Computed values

Crystal & Case & Theory & Remark & Result \\
\hline
hexagonal BN & vacancy-assisted diffusion of substitutional As on N sites, q=+1 & hybrid DFT (HSE06) & - & 2D migration barrier in the (0 0 1) plane 5.33 eV; highest transition state energy for dopant hopping 3.83 eV \\
ordered zinc-blende In$_{0.5}$Ga$_{0.5}$As & migration of the B interstitial, q=+1 & DFT (r2SCAN) & - & migration energy barrier E$_m$ within the (0 0 1) plane 1.01 eV \\
4H-SiC & migration of the H interstitial, q=+1 & RPA+ on HSE06's orbitals & this method missed its lab check & migration energy barrier E$_m$ within the (0 0 1) plane 0.60 eV \\
monoclinic ZrO$_2$ & migration of the Sn interstitial, q=0 & hybrid DFT (HSE06) & this method missed its lab check & migration energy E$_m$ parallel to [1 0 1] 2.00 eV \\